Simulation summary

With r2SCAN, we obtain for Y2Pt2NiPdIn2 in P3m1 (2 + 2 superlattice) a volume per atom of 19.6 Å³ per atom. With PBEsol, we obtain for ordered CsZnAs0.5P0.5 in P-6m2 (1 + 1 superlattice) a volume per atom of 28.7 Å³ per atom. Calculations on Zn3Ir3Co2 in Pmmn (2 + 2 superlattice) with HSE06 (remark: doubtful: the cell isn't fully relaxed) yield a volume per atom of 13.7 Å³ per atom. With r2SCAN, we obtain for Nb2AgRuIr2Cu2 in Pmmm (2 + 2 superlattice) a volume per atom of 14.7 Å³ per atom. Calculations on ordered CaZn0.5Cd0.5P in P2/m (2 + 2 superlattice) with PBEsol yield a volume per atom of 22.1 Å³ per atom. With PET-OMAD-S (machine-learned potential), we obtain for CaCuBi in F-43m a volume per atom of 23.8 Å³ per atom. Calculations on ordered Ta0.5Nb0.5Pd3 in Pmm2 (1 + 1 superlattice) with r2SCAN yield a volume per atom of 15.3 Å³ per atom. Calculations on ordered Zn0.5Cd0.5S0.5Se0.25Te0.25 in P-4 (2 + 2 superlattice) with HSE06 yield a volume per atom of 25.5 Å³ per atom. Calculations on RuN2 in Pnnm with WC yield a volume per atom of 8.9 Å³ per atom. Calculations on HfNbPt2Ge2 in Pmn2_1 with r2SCAN yield a volume per atom of 16.3 Å³ per atom. Calculations on PdAu in Pm-3m (1 + 1 superlattice) with LDA yield a volume per atom of 15.3 Å³ per atom. With r2SCAN, we obtain for Ba2Sr2SeSTe2 in Pmm2 (1 + 1 superlattice) a volume per atom of 36.6 Å³ per atom.